Computed values

amorphous InGaZnO4 containing an H_i defect (mean over sites) was studied in HISS (remark: a learned potential made the glass; not checked against measurements; only 19 of 64 sites gave a value; in r2SCAN it would probably ionise first at some sites; a larger cell would probably lower r2SCAN's barrier at most sites), where its lowest single-hop barrier (charge -1, from H on metal to a hydroxyl) equals 1.43 eV.